MnO₈P₂Sr (No. 12) (element: Li) was studied in r²SCAN+U, where its average binding energy of interstitial Li equals 3.55 eV atom⁻¹, its average Li intercalation voltage equals 3.55 V, its volumetric swelling on lithium uptake equals 11.0 %, its number of Li atoms inserted per formula unit equals 2 and its energy above competing phases after full Li insertion equals 29 meV/atom.